Calculated properties

LDA (VWN) gives Pd3Pt3Ag2 (P2/m) a computed bandgap of 0.0 eV. LAK predicts that CsAgSeF6 (P312) has a computed bandgap of 4.2 eV. HSE06 predicts that the Y-Sc-Ag compound YScAg (I4mm) has a computed bandgap of 0.0 eV. HSEsol gives the Ag-In compound Ag5In (P-62m) a computed bandgap of 0.0 eV. HSE06 predicts that the W-Cr-Fe compound W2CrFe (Fm-3m) (at the lattice parameters of Ta2CrFe) has a computed bandgap of 0.0 eV. HSE06 gives LiCuInGaTe4 (I-4) a computed bandgap of 1.7 eV. HSEsol+SOC predicts that Ba2SrCa7Mg2 (I4mm) has a computed bandgap of 0.0 eV. r2SCAN predicts that the gold bismuth sulfide AuBiS2 (R-3m) (+1.5% (0001) biaxial strain, out-of-plane dimension fixed) has a computed bandgap of 0.9 eV.